Computed values

crystal; symmetry; case; functional; remark; result
C on O's site with added H near the interface of amorphous SiO2 on amorphous InGaZnO4 (model 2); -; 6.6 Å into the amorphous InGaZnO4 from interface 1; HSE; "one site in one model; a metastable level; the glass itself may hold the carrier; the passivant doesn't stay bonded at the defect; this method missed its lab check"; E(0/-1) − EV, with EV of amorphous InGaZnO4 1.66 eV
bare (001) surface of the monoclinic polymorph of HfO2; -; ordered monolayer of the carboxylic acid C12H24O3 (R-COOH → RCOO* + H*, R = 11-hydroxyundecyl, H* on a surface anion), 3.79 molecules/nm², 1 per cell; BEEF-vdW on rev-vdW-DF2 geometries; "this kind of calculation missed its lab check; such changes were mostly too negative; the surface may rebuild to a lower form; includes a rearrangement of the surface"; coating-induced work function change Δφ from the vacuum level shift under flat-band conditions -1.75 eV
dissociation of adsorbed SiH2Cl2 into adsorbed SiHCl2 and H on the I-covered, Si-terminated NbSi2(10-12) surface (5.2 I nm⁻²); -; A = 1.53 nm²; harmonic transition-state theory on r2SCAN+rVV10//rev-vdW-DF2; "the same calculation in rev-vdW-DF2 missed its lab check on clean surfaces' barriers; the surface itself rearranges; the layer rearranges into a higher form than its reference, and a lower one may exist; the barrier may be far too high, as the top wasn't joined to the reactant; no saddle, as the path falls straight to the products"; "decadic logarithm of the forward rate coefficient in s⁻¹ at 200 °C 7.3; decadic logarithm of the forward rate coefficient in s⁻¹ at 300 °C 8.0; decadic logarithm of the forward rate coefficient in s⁻¹ at 400 °C 8.5"
TiSi2; Cmcm; C49 structure, axes a < c < b, in tension along [001], other stresses relaxed; r²SCAN; past the first instability in r2SCAN; "transverse strain perpendicular to the loading direction and to [100] at 15% tensile strain -2.1 %; transverse strain perpendicular to the loading direction and to [100] at 17.5% tensile strain -2.3 %; transverse strain perpendicular to the loading direction and to [100] at 20% tensile strain -2.5 %; transverse strain perpendicular to the loading direction and to [100] at 22.5% tensile strain -2.6 %"
amorphous In-Zn oxide (In:Zn = 1:3); -; "O atom (bonded to 4 Zn; 3.19 Å from the defect) at an O vacancy (charge 0; the missing O was bonded to 1 In and 3 Zn; nearest metals In at 1.7 Å, Zn at 1.8 Å, Zn at 2.1 Å, Zn at 2.5 Å and In at 3.3 Å)"; HSE06 on r2SCAN geometries; "such values missed their lab check; a learned potential made the glass; it may ionize in a larger cell"; C_Q(¹⁷O) -1.83 MHz
interstitial O in the near-interface region of the HfO2/GaN(0001) system; -; 4.4 Å into the amorphous HfO2 from interface 2, the N face, (000-1), of GaN against HfO2, bonded to 3 Hf + 1 O at charge 0, bonded to 4 Hf at charge -2, Fermi level at the VBM of GaN, against O2 molecules; HISS; "one site in one model; not converged with the cell's size; not checked against measurements"; "defect formation energy in charge state -1 1.89 eV; defect formation energy in charge state -2 2.84 eV"
gaseous Si(CH2Ph)(OMe)3; -; name: (benzyl)trimethoxysilane; G0W0@ωB97X-D3(BJ)//ωB97X-D3(BJ); -; "ionization energy of occupied level 19, counted from the highest, degenerate levels grouped 19.0 eV; ionization energy of occupied level 20, counted from the highest, degenerate levels grouped 19.6 eV"
amorphous oxide with a metal composition of In:Ga:Zn = 2:3:1; -; Zn atom (bonded to 4 O at 1.92 to 2.08 Å), quenched structure 6, no defects; r2SCAN with semicore states; "such values missed their lab check; a learned potential made the glass"; ⁶⁷Zn C_Q 22.8 MHz
BN; F-43m; Si on B's site next to a vacancy of B, charge -1, spin 1/2, about Cs symmetry, nucleus: N with 3 B at 1.47 to 1.48 Å, 2.8 Å from the atom with the most spin, mean of 2 alike; HSE; -; net p-electron spin within the atom's projector augmented-wave sphere 0.028 electrons
inward diffusion of P at the Si/Ti-terminated Ti5Si3(0001) surface; -; 2.1 P atoms/nm², from its most stable site up to 2.15 Å deep to that 2.15 to 4.3 Å deep; RPBE + harmonic transition-state theory on rescaled rev-vdW-DF2 geometries and vibrations; not checked against measurements; "rate constant at 200 °C expressed as log₁₀(k/s⁻¹) -23.3; rate constant at 300 °C expressed as log₁₀(k/s⁻¹) -16.9; rate constant at 400 °C expressed as log₁₀(k/s⁻¹) -12.5"
reaction Ru(acac)3* → Ru(CH3C(O)CC(CH3)O)(acac)2* + H* on Al-terminated RuAl(100) precovered with 22.3 Ru per nm²; -; 1.61 nm² cell, acac: acetylacetonate; optB88-vdW//rev-vdW-DF2; "the same calculation in rev-vdW-DF2 missed its lab check on clean surfaces' barriers; the search may have missed a lower arrangement of the layer"; "reaction barrier measured from the adsorbed reactant 1.15 eV; transition-state energy referenced to the vapor-phase reactant -6.04 eV"
the reaction H2* + Cl* → HCl* + H* on Mo(321) precovered with 7.2 Cl per nm²; -; 1.11 nm² cell; rev-vdW-DF2; "this method missed its lab check on clean surfaces' barriers; the barrier may be too high, as the path starts above the reactants' lowest state"; "transition-state energy relative to the separately adsorbed reactants 1.64 eV; reverse activation energy relative to the separately adsorbed products 0.56 eV"
the gas-phase ion-pair formation e⁻ + SiF3(NMe2) → SiF3⁻ + NMe2⁺ (rearranged) + e⁻; -; -; r2SCAN-D4//ωB97X-D3(BJ); not checked against measurements; minimum energy thermochemically required for the reaction at 0 K 8.00 eV
α-Al2O3; R-3c; Ga on Al's site next to interstitial Cu, charge 0, spin 1/2, about C3 symmetry, nucleus: Cu with 1 Ga at 2.10 Å, 6 O at 2.12 to 2.17 Å and 1 Al at 2.28 Å, part of the defect, 2.1 Å from the atom with the most spin; HSE; "transition-metal guests' couplings missed their lab check; this charge is never the stable one; much of the isotropic part may be the PAW potential's error; the orbital term is left out, and may be large"; A_iso(⁶³Cu) 957 MHz
α-quartz SiO2; -; Hf-F pair (Hf_Si–F_O), net magnetization 0 μB (q = +1), 1 μB (q = 0), metastable geometry for q = +1; r²SCAN; "it has rearranged away from the named sites; one charge is never the lowest (negative U); one vibration describes it poorly; such values missed their lab check"; "Huang–Rhys factor for lattice relaxation after the charge-state change 0 → +1, evaluated in charge state +1 100; effective vibrational quantum ħΩ at charge +1 along the generalized coordinate Q between charge states +1 and 0 33 meV; effective vibrational quantum ħΩ at charge 0 along the generalized coordinate Q between charge states +1 and 0 30 meV; PL FWHM (0 K, hole capture, initial charge 0) 0.67 eV"
H at an interstitial site in amorphous In-W-Zn oxide (In:W:Zn = 3:1:2 at. ratio); -; sample mean; r²SCAN; "a learned potential made the glass; not checked against measurements; the RPA puts such levels lower in energy; single trapped electrons weren't searched, and may be lower in hybrids"; "charge transition level ε(+1/-1) below the CBM using the lowest-energy site of each charge state (-1 state restricted to the hydride) -0.51 eV; CTL (+1/-1) depth from the CBM, most stable site at each charge -0.13 eV"
W; Pm-3n, No. 223; Sn solute; PBEsol on r2SCAN geometries; the same calculation in r2SCAN missed its lab check on differences between solutes; activation energy for vacancy-mediated diffusion at equilibrium, referenced to the most stable site 6.18 eV
elementary step SiH3N(C(CH3)(NCH(CH3)2))(CH(CH3)2)* → SiH2N(C(CH3)(NCH(CH3)2))(CH(CH3)2)* + H* over CoSi2(111) with Si termination; -; -; harmonic transition-state theory on optB88-vdW//rev-vdW-DF2; "the same calculation in rev-vdW-DF2 missed its lab check on barriers; a lower, chelated state may have been missed"; "decadic logarithm of the forward rate coefficient in s⁻¹ at 200 °C 6.3; decadic logarithm of the forward rate coefficient in s⁻¹ at 300 °C 7.3; decadic logarithm of the forward rate coefficient in s⁻¹ at 400 °C 8.0"
a bilayer of BiTeI (Te-Bi-I from the bottom) on BiTeI (I-Bi-Te from the bottom) in AcB CbA stacking; -; sites lettered from the bottom, anions in capitals; optB86b-vdW; "not checked against measurements; sensitive to the choice of valence shells"; perpendicular distance between facing atomic planes of neighbouring layers 3.207 Å
hydroxylated monoclinic ZrO2 (-111) facet with 4.5 μ-OH groups per nm²; -; "Cl atom (bonded to Si; one of 3 alike) of intact adsorbed Si2Cl6, coverage 0.75 × 10¹⁴ cm⁻²"; r2SCAN ΔSCF on r2SCAN+rVV10 geometries; "not checked against measurements; partly dissociated, with a bond stretched by over 18%; a bond of the surface opens"; "Cl 2p3/2 binding energy shift relative to Cl bonded to Si in gas-phase Si2Cl6 -2.37 eV; Cl 2p3/2 CLS in the initial-state approximation, relative to Cl bonded to Si in isolated Si2Cl6 molecules -1.47 eV; final-state contribution to the Cl 2p3/2 core-level shift relative to Cl bonded to Si in gas-phase Si2Cl6 -0.90 eV"
Hf(NH2)F4(a) → HfF4(a) + NH2(a), HfN(100), Hf/N termination; -; -; rev-vdW-DF2; this method missed its lab check; reaction barrier measured from the adsorbed reactant 1.34 eV
amorphous Ga-Zn oxide (Ga:Zn = 2:1); -; "Ga atom (neighbours O at 1.83, 1.85 and 1.93 Å; nearest metal Zn at 2.96 Å; 1.9 Å from the defect) with the most spin in its sphere at an O vacancy holding one H (charge 0; as H on metal; the missing O was bonded to 2 Ga and 1 Zn; nearest metals Ga at 1.7 Å, Ga at 1.9 Å, Zn at 2.0 Å, Zn at 3.1 Å and Ga at 3.3 Å)"; r²SCAN; "a learned potential made the glass; it may ionize in a larger cell; this form is never the stable one in HSE06"; "spin-up minus spin-down s-electron count in the atomic PAW sphere 0.150 electrons; α minus β p-electron population in the atom's PAW sphere 0.125 electrons; d spin density integrated over the atom's PAW sphere 0.005 electrons"
PH3 on clean Re(0001); -; intact molecule, surface coverage 0.95 nm^-2; vdW-DF2; at best metastable, as a reacted form is lower in r2SCAN+rVV10; length of the shortest adsorbate-to-surface P-Re bond 2.49 Å
Co1 O2 Pt1; R-3m, No. 166; -; r²SCAN; not checked against measurements; "ballistic conductance per unit area across the (0001) plane 0.00890 ×10¹⁵ S/m²; ballistic conductance per unit area across the (10-10) plane 0.413 ×10¹⁵ S/m²; ballistic conductance per unit area across the (11-20) plane 0.448 ×10¹⁵ S/m²; ballistic conductance per unit area across the (10-11) plane 0.409 ×10¹⁵ S/m²; mean ballistic G/A, averaged over all planes 0.339 ×10¹⁵ S/m²"